| Crystal | Symmetry | Case | Theory | Result |
|---|---|---|---|---|
| Nb3V2Mn7 | No. 160 | - | r2SCAN | compression modulus 135 GPa |
| Mg2PN3 | Cmc21 | - | r2SCAN | ΔEf -1.12 eV atom⁻¹ |
| Zr3BN5 | No. 47 | - | r2SCAN | ΔEf -1.49 eV atom⁻¹ |
| CoSc2VN4 | No. 2 | - | r2SCAN+rVV10 | mass density 4.85 g cm⁻³; energy above the lowest-energy combination of other phases 79 meV atom⁻¹; E_coh 6.11 eV atom⁻¹; density of states at the Fermi level 0.23 per eV per atom |
| SrV3NSe4 | P2/m | - | HSE06 | ΔEf -1.37 eV atom⁻¹ |
| Cs4Sb2IBr2Cl9 | No. 119 | - | r2SCAN | mass density 3.69 g cm⁻³; energy above the lowest-energy combination of other phases 12 meV atom⁻¹; E_coh 2.82 eV atom⁻¹ |
| Zn3Bi | No. 147 | - | r2SCAN+rVV10 | average volume per atom 19.7 Å3/atom |
| Co2MnO5(OH) | No. 31 | (001) surface plane | r2SCAN+rVV10 | surface energy σ 1.56 J/m2 |
| La2In3N5 | No. 4 | - | r2SCAN | ΔEf -0.64 eV atom⁻¹ |
| MnAl2 | No. 164 | - | the learned potential PET-OMATPES, at its own relaxed structure and not DFT's | volume V after geometry optimisation with a machine-learned force field 14.35 Å3/atom; MLIP formation energy (MLIP-relaxed structures) -0.166 eV atom⁻¹; ML-potential decomposition energy (negative if stable, all structures relaxed with the same potential) 125 meV atom⁻¹ |
| Na7Ni3Al10O24 | No. 38 | - | r2SCAN | average volume per atom 9.9 Å3/atom |
| MgAl2GeN4 | No. 7 | - | r2SCAN | calculated lowest direct bandgap 3.80 eV |